DFT results

| Formula | Symmetry | Theory | 44 component of the elastic stiffness tensor in Voigt notation [GPa] | 55 component of the elastic stiffness tensor in Voigt notation [GPa] | 66 component of the elastic stiffness tensor in Voigt notation [GPa] | 15 component of the elastic stiffness tensor in Voigt notation [GPa] | 25 component of the elastic stiffness tensor in Voigt notation [GPa] | 35 component of the elastic stiffness tensor in Voigt notation [GPa] |
|---|---|---|---|---|---|---|---|---|
| BaSrCaAu2 | C2/m, no. 12 | r2SCAN meta-GGA | 14.6 | 12.0 | 13.2 | 0.0 | 1.3 | -3.1 |